DFT results

Ge2SnN4 (space group Cc, monoclinic) / PBE / Hill-averaged shear modulus GH 70.19 GPa / E_Hill 180.0 GPa / ω_max(Γ) of the simulation cell 809.9 cm⁻¹
TiNiGe2 (space group Pmn21, orthorhombic) / PET-OMat-S (machine-learned potential) / bulk modulus K 112 GPa
wurtzite boron phosphide / PBEsol / computed energy gap 1.01 eV [measured: BP (phase not stated): band gap 2.1 eV (approximate value)]
Cr (chromium metal) (space group Im-3m, cubic), (111)-oriented surface, thickness t = 8.9 Å / PBEsol / work function 4.25 eV [measured: Cr (α, bcc, Im-3m): work function 4.5 eV]